Calculated properties

HfPd6Al (space group P4/mmm, No. 123)
functional: r²SCAN
lattice parameter along the a axis: 3.946 angstrom
c-axis length: 7.786 angstrom

(110)-oriented Co3CuAl4 surface (space group P4/mmm, No. 123), 8.0 Å thick
functional: DFT-LDA
remark: doubtful: it includes the strain energy of another functional's geometry
surface energy γ: 2.26 J/m²